crystal  symmetry  method  saturation magnetic polarisation Js [T]  spin polarisation at the Fermi level [%]
Mo2Mn4Ga3C3  C2/c, #15  DFT-r2SCAN  0.91  -12